GGA-PBEsol run on rhombohedral Ag3S8Sc3V (R-3m) finished: density = 4.428 g/cm³, mean distance to the nearest neighbour = 2.513 Å, lattice constant a = 7.240 Å, lattice constant c = 18.98 Å, mean distance from the S site to its first shell of neighbours = 2.596 Å
r²SCAN run on Zr3TaGa2C2 (P-3m1) finished: density = 7.921 g/cm³, mean distance to the nearest neighbour = 2.422 Å, lattice constant a = 3.272 Å, lattice constant c = 27.96 Å, mean distance from the Ta site to its 3 nearest neighbours = 2.207 Å
r²SCAN run on monoclinic RuV10 (C2/m) finished: density = 6.984 g/cm³, mean distance to the nearest neighbour = 2.530 Å, lattice constant a = 12.22 Å, lattice constant b = 4.239 Å, lattice constant c = 6.446 Å, β of the conventional cell = 119.6 °
r²SCAN run on Ti4In2Sn5Ge (Cm) finished: density = 7.381 g/cm³, mean distance to the nearest neighbour = 2.850 Å, lattice constant a = 7.972 Å, lattice constant b = 8.134 Å, lattice constant c = 7.804 Å, β of the conventional cell = 104.8 °
r2SCAN+rVV10 run on rhombohedral B4N2PSb (R3m) finished: density = 4.356 g/cm³, mean distance to the nearest neighbour = 1.709 Å, lattice constant a = 2.863 Å, lattice constant c = 36.08 Å, mean distance from the B site to its first shell of neighbours = 1.712 Å
r2SCAN+D3(BJ) run on triclinic C11H17NSe3 (P1) finished: density = 2.014 g/cm³, mean distance to the nearest neighbour = 1.208 Å, lattice constant a = 5.981 Å, lattice constant b = 6.747 Å, lattice constant c = 9.530 Å, mean distance from the Se site to its 2 nearest neighbours = 1.942 Å
r²SCAN run on LaZn2GeSb (P4/nmm) finished: density = 6.875 g/cm³, mean distance to the nearest neighbour = 2.750 Å, lattice constant a = 4.792 Å, lattice constant c = 9.762 Å, mean distance from the Zn site to its first shell of neighbours = 2.648 Å
HSE06 run on orthorhombic Hg2S4TeZn3 (Imm2) finished: density = 5.936 g/cm³, mean distance to the nearest neighbour = 2.441 Å, lattice constant a = 4.051 Å, lattice constant b = 4.080 Å, lattice constant c = 28.88 Å, mean distance from the Zn site to its 4 nearest neighbours = 2.422 Å
r²SCAN run on Ru4IrNi (P3m1) finished: density = 13.72 g/cm³, mean distance to the nearest neighbour = 2.591 Å, lattice constant a = 2.691 Å, lattice constant c = 12.64 Å, mean distance from the Ir site to its 12 nearest neighbours = 2.686 Å
r²SCAN run on Zr2GaSe4 (P2/m) finished: density = 5.037 g/cm³, mean distance to the nearest neighbour = 2.756 Å, lattice constant a = 6.530 Å, lattice constant b = 3.766 Å, lattice constant c = 7.618 Å, β of the conventional cell = 91.44 °
r²SCAN run on Ca5Bi2OSe (P4/mmm) finished: density = 4.874 g/cm³, mean distance to the nearest neighbour = 2.790 Å, lattice constant a = 4.654 Å, lattice constant c = 11.22 Å, mean distance from the Ca site to its first shell of neighbours = 2.872 Å
r²SCAN run on NbCo3Zn2 (P4/mmm) finished: density = 8.610 g/cm³, mean distance to the nearest neighbour = 2.546 Å, lattice constant a = 2.986 Å, lattice constant c = 8.659 Å, mean distance from the Co site to its 12 nearest neighbours = 2.680 Å
GGA-PBEsol run on Mn5Sn2Si (Cmmm) finished: density = 8.663 g/cm³, mean distance to the nearest neighbour = 2.501 Å, lattice constant a = 5.930 Å, lattice constant b = 11.78 Å, lattice constant c = 5.930 Å, mean distance from the Mn site to its first shell of neighbours = 2.657 Å
GGA-PBEsol run on monoclinic Ni7Pt5 (Cm) finished: density = 15.39 g/cm³, mean distance to the nearest neighbour = 2.502 Å, lattice constant a = 11.05 Å, lattice constant b = 3.682 Å, lattice constant c = 8.239 Å, β of the conventional cell = 116.8 °
GGA-PBEsol run on tetragonal AgHfNb (I4mm) finished: density = 11.46 g/cm³, mean distance to the nearest neighbour = 2.887 Å, lattice constant a = 2.887 Å, lattice constant c = 13.19 Å, mean distance from the Nb site to its 12 nearest neighbours = 2.951 Å
r²SCAN run on TiMoIr2Co4 (Amm2) finished: density = 12.81 g/cm³, mean distance to the nearest neighbour = 2.523 Å, lattice constant a = 4.181 Å, lattice constant b = 5.281 Å, lattice constant c = 8.971 Å, mean distance from the Ti site to its 12 nearest neighbours = 2.614 Å
r²SCAN run on trigonal AsGa3N5Sb3 (P3m1) finished: density = 5.493 g/cm³, mean distance to the nearest neighbour = 2.049 Å, lattice constant a = 3.258 Å, lattice constant c = 23.65 Å, mean distance from the Sb site to its 4 nearest neighbours = 2.447 Å
r²SCAN run on ScTi2MnO6 (R3) finished: density = 4.449 g/cm³, mean distance to the nearest neighbour = 1.979 Å, lattice constant a = 5.221 Å, lattice constant c = 13.83 Å, mean distance from the Mn site to its 6 nearest neighbours = 2.195 Å
r²SCAN run on Cr3Si-type Mo3Pt, +1% isotropic strain within the (001) plane finished: density = 12.74 g/cm³, mean distance to the nearest neighbour = 2.568 Å, shortest distance from Mo to its first shell of neighbours = 2.479 Å, longest distance from Mo to its first shell of neighbours = 3.081 Å, strain normal to the (001) plane = -0.655 %
r²SCAN run on Ta6PtAl2 (P-62m) finished: density = 14.06 g/cm³, mean distance to the nearest neighbour = 2.685 Å, lattice constant a = 7.289 Å, lattice constant c = 3.426 Å, mean distance from the Ta site to its first shell of neighbours = 3.003 Å
r²SCAN run on triclinic LaO6RuSr2 (P-1) finished: density = 5.748 g/cm³, mean distance to the nearest neighbour = 2.119 Å, lattice constant a = 5.808 Å, lattice constant b = 5.880 Å, lattice constant c = 5.994 Å, mean distance from the Sr site to its 12 nearest neighbours = 2.997 Å
r²SCAN run on monoclinic AuIn4P2 (C2/m) finished: density = 7.088 g/cm³, mean distance to the nearest neighbour = 2.661 Å, lattice constant a = 13.95 Å, lattice constant b = 3.967 Å, lattice constant c = 6.696 Å, β of the conventional cell = 114.7 °
r²SCAN run on tetragonal CdHfN2 (I4_1/amd) finished: density = 10.43 g/cm³, mean distance to the nearest neighbour = 2.209 Å, lattice constant a = 4.520 Å, lattice constant c = 9.936 Å, mean distance from the Cd site to its 4 nearest neighbours = 2.280 Å
GGA-PBEsol run on InCuS (Pnma) finished: density = 6.030 g/cm³, mean distance to the nearest neighbour = 2.449 Å, lattice constant a = 9.235 Å, lattice constant b = 3.951 Å, lattice constant c = 6.351 Å, mean distance from the In site to its 2 nearest neighbours = 2.867 Å